PBEsol run on tungsten substituted for scandium at the coincidence-site-lattice (CSL) interface of Al3Sc(111) and Ru(0001), one solute per 0.87 nm² of interface, lattice-matched at 3:13 surface cells with a 16.1° twist, mismatch strain of 2.7% and 2.7% taken up by Ru (remark: not checked against measurements; an idealized interface, with no sites tried inside the Ru) finished: impurity segregation energy at the most favourable site with respect to a substitutional lattice site in bulk Al3Sc (negative = exothermic) = -1.23 eV